DFT results

When Sc2Ru2Al (space group Immm) is calculated with DFT (r2SCAN) (remark: without LO-TO splitting), the maximum zone-center phonon frequency (no LO-TO splitting) is 365 1/cm.
We ran DFT (r2SCAN) on SnMo3S5Te3 (space group P3m1) (remark: doubtful: it includes the strain energy of another functional's geometry) and found that its formation energy from the elements is -0.5 eV per atom.